At the r2SCAN level, Ga4Zn3MgBa2 [P-4m2, tetragonal] shows a theoretical band gap of 0.00 eV.
At the r2SCAN+rVV10 level, BaYAgTe3 [C2/m] shows an electrons per atom (filled shells, Ag 4d) of 9.9, a band centre from the valence band top (filled shells, Ag 4d) of -3.86 eV, an electrons per atom (filled shells, Ba 5p) of 6.0, a band centre from the valence band top (filled shells, Ba 5p) of -13.22 eV, an electrons per atom (filled shells, Y 4d) of 1.8 and an electrons per atom (filled shells, Te 5s) of 1.8.
At the r2SCAN level, LaScZn [P4/nmm] shows a mean Bader basin volume (La) of 29.1 Å³, a mean Bader basin volume (Sc) of 14.4 Å³ and a mean Bader basin volume (Zn) of 35.1 Å³.
According to r2SCAN+U, FeTlBr2F [P4/mmm, tetragonal] has an energy above hull of 15 meV/atom, a density of 6.19 g/cm³ and a formation energy with spin-orbit coupling of -1.362 eV/atom.
According to r2SCAN, zircon-type ytterbium arsenate has a mean Bader basin volume (Yb) of 11.6 Å³, a mean Bader basin volume (As) of 7.6 Å³ and a mean Bader basin volume (O) of 14.2 Å³.
At the r2SCAN level, Ti4MoFe3 [P4/mmm] shows an elastic constant (C11) of 338 GPa, an elastic constant (C12) of 143 GPa, an elastic constant (C13) of 120 GPa, an elastic constant (C33) of 335 GPa, an elastic constant (C44) of 72.5 GPa and an elastic constant (C66) of 69.4 GPa.
At the r2SCAN level, InAu2Ag5 [Pbam, orthorhombic] shows an electrons per atom (filled shells, Ag 4d) of 9.9, a band centre from the Fermi level (filled shells, Ag 4d) of -4.83 eV, an electrons per atom (filled shells, Au 5d) of 9.7, a band centre from the Fermi level (filled shells, Au 5d) of -4.55 eV, an electrons per atom (filled shells, In 5s) of 1.4 and a band centre from the Fermi level (filled shells, In 5s) of -5.99 eV.
According to r2SCAN, Au4TiZr [P4/mmm, tetragonal] has a plasma frequency of 2.34 eV, a rms Fermi velocity of 3.33 ×10⁵ m/s, a resistivity times mean free path of 32.4 ×10⁻¹⁶ Ω m², a lowest plasma frequency of 1.50 eV, a highest plasma frequency of 2.67 eV and a resistivity times mean free path along best axis of 25.2 ×10⁻¹⁶ Ω m².
According to r2SCAN, AuPdBa2 [P21/m, monoclinic] (remark: metallic, and in good metals electrons carry most of the heat) has a bulk over shear modulus of 2.25, a longitudinal sound speed of 2.67 km/s, a transverse sound speed of 1.41 km/s, a mean sound speed of 1.57 km/s, a Debye temperature of 147 K and a minimum lattice thermal conductivity of 0.30 W/(m K).
At the r2SCAN level, RuLi2F6 [P42/mnm, tetragonal] shows a hole mass (along c) of 35 m_e.
At the r2SCAN+rVV10 level, PbMg5Li3Sb3 [R3m, rhombohedral] shows a distance to the next valence band of 0.00 eV.
According to r2SCAN, La2Fe2B2C [C2/m] has a field gradient Vzz (La) of -7.93 ×10²¹ V/m², a field gradient's asymmetry (La) of 0.47, a quadrupole coupling size (La) of 39.5 MHz, a highest NQR line (La) of 8.27 MHz, a field gradient Vzz (Fe) of 3.05 ×10²¹ V/m² and a field gradient's asymmetry (Fe) of 0.68.
According to r2SCAN, Zn3GeTe2F6 [C2, monoclinic] has an elastic constant (C44) of 30.7 GPa, an elastic constant (C55) of 20.8 GPa, an elastic constant (C66) of 21.4 GPa, an elastic constant (C15) of 17.3 GPa, an elastic constant (C25) of 3.0 GPa and an elastic constant (C35) of 5.0 GPa.
At the r2SCAN shifted to the HSE06 gap level, EuTl2P4O12 [I-4, tetragonal] shows a theoretical onset above band gap of 0.03 eV, an onset of direct absorption at 10 per μm of 7.05 eV, a direct absorption at 589 nm of 5.7 per μm and an efficiency of an ideal solar cell 0.5 μm thick by direct absorption of 18.9 %.
According to r2SCAN, RhPb4Sb3O13 [R3m, rhombohedral] has an energy above hull of 0.0 meV/atom, a cohesive energy of 4.36 eV/atom, a density of 8.60 g/cm³ and a formation energy with spin-orbit coupling of -1.377 eV/atom.
At the r2SCAN level, Mg2Ag2F7 [Fd-3m, cubic] shows a bulk modulus of 97 GPa.